Computed values

When LaTiO2N (space group I4/mcm) is calculated with r2SCAN+rVV10, the density is 6.39 g/cm3, the signed distance to the hull of all other phases (positive above) is 23 meV/atom and the cohesive energy is 6.97 eV atom⁻¹.
When LiBeN (space group No. 62) is calculated with DFT-PBE, the density is 2.47 g/cm3 and the cohesive energy is 4.33 eV atom⁻¹.
When AgTi6S12 (space group No. 12) is calculated with DFT-r2SCAN, the density is 3.36 g/cm3, the signed distance to the hull of all other phases (positive above) is -2 meV/atom, the cohesive energy is 4.92 eV atom⁻¹ and the DOS at the Fermi level is 0.36 per eV per atom.
When BaMg2N2 (space group P-3m1) is calculated with DFT-PBE, the density is 4.43 g/cm3, the signed distance to the hull of all other phases (positive above) is 77 meV/atom and the cohesive energy is 3.65 eV atom⁻¹.
When Li2RhAl (space group F-43m) is calculated with DFT-r2SCAN, the density is 4.51 g/cm3, the signed distance to the hull of all other phases (positive above) is 99 meV/atom, the cohesive energy is 3.53 eV atom⁻¹ and the DOS at the Fermi level is 0.31 per eV per atom.
We ran DFT-PBE on Sm2Pt2In (space group No. 127) and found that its density is 11.43 g/cm3, its signed distance to the hull of all other phases (positive above) is 10 meV/atom and its DOS at the Fermi level is 0.64 per eV per atom.
When CrSn2NbO6 (space group R3) is calculated with r2SCAN+rVV10, the density is 5.14 g/cm3, the signed distance to the hull of all other phases (positive above) is 51 meV/atom and the cohesive energy is 5.65 eV atom⁻¹.
When LaCoSi3 (space group No. 107) is calculated with DFT-r2SCAN, the density is 5.60 g/cm3, the cohesive energy is 5.15 eV atom⁻¹ and the DOS at the Fermi level is 0.37 per eV per atom.